Computed values

sublimation Cd2(C12H28NP2Se2)2(Me)2(s) → Cd2(C12H28NP2Se2)2(Me)2(g) (C12H28NP2Se2 has SMILES CC(C)P(=[Se])(N=P([Se-])(C(C)C)C(C)C)C(C)C), P-1 molecular crystal with 1 formula unit in the primitive unit cell by rev-vdW-DF2 (remark: this method missed its lab check on differences between like compounds; probably too high, as the crystal has no thermal expansion or disorder) => sublimation entropy at 298 K and 1 bar 301 J/(mol K)
m-hafnium oxide, nearest-neighbor V_O–Nb_Hf pair, charge +2, spin 1/2, on the O site with 3 Hf at a mean 2.08 Å, about C1 symmetry, nucleus: Nb with 6 O at 1.92 to 2.24 Å, part of the defect and with the most spin by PBEsol on HSE06 geometries (remark: not checked against measurements) => quadrupole coupling eQVzz/h of ⁹³Nb 78.2 MHz
Mg3CdTe4 (P-43m), Ta on Cd's site, an ordered alloy by r2SCAN+rVV10 with HSE06 band edges => zero phonon line (electron capture at charge +2) 2.07 eV, relaxation energy (electron capture at charge +2) 0.27 eV, mean phonon energy (electron capture at charge +2) 26 meV, lower bound on the Huang Rhys factor (electron capture at charge +2) 10.6, classical barrier to nonradiative capture (electron capture at charge +2) 2.93 eV, emission width at 300 K (electron capture at charge +2) 0.29 eV
interstitial H in a non-crystalline In-Sn-Zn mixed oxide (In:Sn:Zn = 1:1:1 by moles of metal), mean over samples by DD-PBE0 + transition-state theory with r2SCAN prefactors (remark: a learned potential made the glass; the activation energy is too high, to judge by measurements on In-Ga-Zn oxides) => log10 of the defect's diffusivity in cm²/s (charge +1, at 100 °C) -19.5, log10 of the defect's diffusivity in cm²/s (charge +1, at 200 °C) -15.7, log10 of the defect's diffusivity in cm²/s (charge +1, at 300 °C) -13.3, log10 of the defect's diffusivity in cm²/s (charge +1, at 400 °C) -11.5
InGaZnO4 (IGZO) (P2/m), nearest-neighbor F_i–W_In pair, Ga and Zn ordered in rows, charge +1, spin 1/2, on the In site with 6 O at a mean 2.19 Å, about Cs symmetry, nucleus: O with 1 Zn at 2.05 Å, 1 W at 2.08 Å and 2 In at 2.13 to 2.19 Å, 2.08 Å from the atom with the most spin, mean of 2 alike by r2SCAN on HSE06 geometries (remark: sensitive to the k-mesh; in a test radical the isotropic part was over 25% off the all-electron value) => isotropic ¹⁷O hyperfine coupling a -7.43 MHz, axial ¹⁷O hyperfine coupling b (A∥ = a + 2b) -3.57 MHz
second transition state for cleavage of the Si-N bond in the silicon nitride cluster model Si(NHSiH3)(NH2)2-NH2 by aqueous H2PO4⁻, 3 further explicit waters, etchant at 1 mol/L, associative path; at this point: Si-N breaks by B3LYP-D4/C-PCM => Si-N distance (bond to the leaving group) 2.678 Å, magnitude of the imaginary frequency 118 cm-1
Al2O3 on the Ga-terminated (001) face of GaAs, Ga atom (bonded to 1 O at 1.86 Å, 1 Cl at 2.22 Å and 2 As at 2.41 to 2.42 Å; bonded to the added Cl; 0.8 Å into the GaAs from the interface) at a Ga dangling bond (backed by two As and one O) with added Cl (charge 0; 0.2 Å into the GaAs from the interface) in a stack by HSE06 ΔSCF (remark: atoms' shifts narrowly missed their lab check; one small model of the interface) => core-level Ga 2p binding-energy shift (relative to the mean line inside the GaAs without the defect) 0.51 eV
extra Co atom in organosilicate glass (SiCOH) whose bridges are one-quarter CH2, charge 0 e, most stable site in each amorphous cell, cell-averaged by PBEsol on r2SCAN geometries (remark: not checked against measurements; the glass is a bond-switching model) => solution energy (against bulk Co) 4.07 eV, solution energy (against a free Co atom) -1.75 eV
SnO2 (tin dioxide) (P42/mnm), rutile-type structure, uniaxial tension along [001], other stresses relaxed by DFT-r2SCAN (remark: past the first instability in r2SCAN) => transverse strain (along [100], at 22.5% tensile strain) -6.3 %, transverse strain (along [100], at 25% tensile strain) -6.7 %, transverse strain (along [100], at 27.5% tensile strain) -7.2 %, transverse strain (along [100], at 30% tensile strain) -7.6 %, transverse strain (along [100], at 32.5% tensile strain) -8.0 %, transverse strain (along [100], at 35% tensile strain) -8.3 %
hydroxylated wurtzite ZnO(0001), with 5.6 bridging OH per nm², reaction O-InEt2* + H2O → O-InEt(OH)* + C2H6 (co-reactant's ligand exchange; following O-H* + InEt3 → O-InEt2* + C2H6; the grafted In is bonded to one O and one OH of the surface), 1.08 nm² cell by HSE06-D3(BJ)//r2SCAN+rVV10 (remark: r2SCAN+rVV10 missed its lab check on barriers; a higher saddle may lie on the way; the barrier may be largely the molecule's release from another site; the polar slab has an unscreened field; the saddle covers only a later part of the step; the saddle covers only part of the step) => reverse barrier (from the adsorbed products) 1.52 eV
Ru (ruthenium) (P63/mmc), ordered Se-for-Ru substitution (1 per 16 Ru sites), neutral Ru15Se cell of symmetry Pm, in tension along [0001], other stresses relaxed by RPBE (remark: not checked against measurements; the cell distorts with no load, and only one orientation of that was followed; earlier instabilities weren't tested; the pure host has one before its peak) => ideal tensile strength (first peak of the true stress) 25.9 GPa, engineering tensile strain at the peak stress 10 %, change in the ideal tensile strength from the pure host's -35.0 %
3C-silicon carbide (F-43m), point defect N_i, 3C polytype, charge 0, C2v symmetry, local vibrational mode: the highest of 4, mainly a stretch of C-N by DFT-r2SCAN => share of the mode's kinetic energy (on a C 1.39 Å from the defect's N) 0.53, share of the mode's kinetic energy (on the defect's N) 0.46, angle of the motion from a ⟨100⟩ direction (for the defect's N) 2 degrees
cuprite cuprous oxide, point defect Ir_Cu by DFT-r2SCAN => distance from the Ir atom to its nearest neighbour, O (charge +2) 1.97 Å, displacement of the Ir atom from the lattice site (charge +2) 0.01 Å, distance from the Ir atom to its nearest neighbour, O (charge 0) 2.02 Å, displacement of the Ir atom from the lattice site (charge 0) 0.00 Å, distance from the Ir atom to its nearest neighbour, O (charge -1) 2.07 Å, displacement of the Ir atom from the lattice site (charge -1) 0.01 Å
NaCl (sodium chloride) (Fm-3m), pure shear stress on the (111) plane in the [11-2] direction by DFT-PBEsol (remark: not checked against measurements; in r2SCAN an instability sets in before the peak) => engineering shear strain at the peak stress 42 %
clean Pt(111) surface, C atom (in CH3Al; bonded to 3 H and Al) of reacted AlMe3 (split into CH3Al (on Pt) and 2 × CH3 (on Pt)), adsorbed at a surface density of 0.94 × 10¹⁴ per cm² by r2SCAN on r2SCAN+rVV10 geometries (remark: other products may be lower) => Bader charge of C (ground state) -0.76 e, Bader charge of C (with the core hole, counting its charge) -1.37 e, adsorbate's gain of Bader electrons with the core hole (which overstates the charge transfer) 0.59
polar o-Hf0.5Zr0.5O2 co-doped on the cation sublattice with Mg (6.25%) and Nb (12.5%), zero stress, one Hf13Zr13Nb4Mg2O64 SQS supercell, coherent switching, oxygen moving across the cation planes, Pbcm pathway by r2SCAN+rVV10 (remark: not checked against measurements) => switching barrier 143.8 meV per formula unit, energy of the reversed state relative to the start, with the dopants left in place 4.8 meV per formula unit, spontaneous polarization (half the charge switched along c) 69.0 μC/cm²